First-principles data

Crystal	Symmetry	Theory	Calculated band gap [eV]
Sb2 Zn1 Zr6	P-62m	r2SCAN	0.00
spinel Y2MgTe4	-	HSE06 with spin-orbit coupling	0.99